First-principles data

| Formula | Space group | Case | Method | Remark | Result |
|---|---|---|---|---|---|
| Cs16W7O29 | Pm, #6 | - | DFT-HSE06 | - | computed least direct gap 2.98 eV |
| BaBe3O4 | P-62c, #190 | - | RPA on RPBE's orbitals, for r2SCAN's lowest face | - | surface energy by the RPA 0.81 J/m² |
| MgHfO3 | R3c, #161 | - | DFT-HSE06 | without LO-TO splitting | highest zone-center phonon 767 cm⁻¹ |
| YFe4B | P6/mmm, #191 | - | DFT-r2SCAN | - | density 6.81 g/cm³; energy above competing phases 22 meV/atom; cohesive energy 4.99 eV/atom; states at Fermi level 0.39 per eV per atom |
| Cd4ZnBe3S8 | Pc | Na on Cd's site | the study of a defect (r2SCAN+rVV10, against HSE06's band edges, with one trapped carrier's self-interaction removed) | - | defect's formation energy in mid-gap, under the growth that favours it 0.13 eV |
| Hf4Zr2TlPbB10 | P3m1 | - | DFT-r2SCAN | - | mean surface energy of the equilibrium shape 0.89 J/m²; share of the equilibrium shape on its main form of face 76 %; flatness of the equilibrium shape 6.77; elongation of the equilibrium shape 1 |
| vysotskite (PdS) | P42/m, #84 | (120) surface plane | DFT-r2SCAN | - | surface energy 0.9 J/m² |
| Ti9W9Re8Tc6(111) surface | Fm-3m, #225 | - | DFT-PBEsol | - | surface energy 3.3 J/m² |